crystal & symmetry & system & theory & work function [eV] \\
\hline
SrPt$_2$SnAs(010) surface & P2$_1$/m, monoclinic & 4.5 Å film & rMS-RPBEl & 3.3 \\
Mg$_2$Sc$_3$Ni$_2$(110) surface & Cmmm, orthorhombic & 7.2 Å film & r²SCAN & 3.6 \\